Simulation summary

lithium gallium oxide (LiGaO$_2$) in P4/mmm, #123, (110) surface, 6.4 Å film by r2SCAN (remark: doubtful: it includes the strain energy of another functional's geometry) => surface energy 0.72 J/m2
Al$_2$AsSb in R3m, #160, (11$\bar{2}$0) surface, 10.5 Å film by r2SCAN => surface energy 0.67 J/m2
Li$_4$NF in I4$_1$/a, #88, (001) surface, 7.4 Å film by PBEsol+D3 => surface energy 1.20 J/m2
SrCaTi$_2$O$_6$ in I$\bar{4}$2m, #121, (100) surface, 5.4 Å film by PET-OMat-S (machine-learned potential) => surface energy 0.72 J/m2